According to DFT-r2SCAN, CaMgPH [P4/nmm] has a net magnetic moment μ of 0.00 μB/atom.
At the r2SCAN+rVV10 level, CaBiI [P4/nmm] shows a net magnetic moment μ of 0.00 μB/atom.
At the DFT-PBEsol level, Nb6PdAs [Pm-3] shows a net magnetic moment μ of 0.00 μB/atom.
According to optB86b-vdW, InPS4 [I-4] has a net magnetic moment μ of 0.00 μB/atom.
At the r2SCAN+rVV10 level, Ge2I5K [I4/mcm] shows a net magnetic moment μ of 0.00 μB/atom.
At the DFT-r2SCAN level, B2Sc2Sn [R-3m] shows a net magnetic moment μ of 0.00 μB/atom.
At the DFT-r2SCAN level, BiCu2In6Tl [P4mm] shows a net magnetic moment μ of 0.00 μB/atom.
At the DFT-r2SCAN level, B2LaN [Cmmm] shows a net magnetic moment μ of 0.00 μB/atom.